Calculated properties

At the PBEsol level, Hf3Ge2SiN8 (Pm) shows a volume of 14.0 Å³ per atom.

According to PBEsol, LaCeH6 (R-3m) has a spin polarisation near the Fermi level of 98.31 % and a largest spin moment on one atom of 0.915 μB.

At the LDA level, ordered HgBr0.5I0.5 (I4mm) ((110) plane strained biaxially by +3%) shows a hole mass (harmonic mean over directions) of 0.648 m_e, an energy relative to the unstrained cell of 13.64 meV/atom and a mean in-plane stress, positive in tension of 2.180 GPa.

At the PBE level, cubic perovskite CsCaBr3 (Pm-3m) shows a shear modulus (Hill average) of 10.63 GPa, a Young's modulus (Hill average) of 26.99 GPa, an elastic constant C11 of 41.48 GPa, an elastic constant C12 of 8.58 GPa and an elastic constant C44 of 7.88 GPa.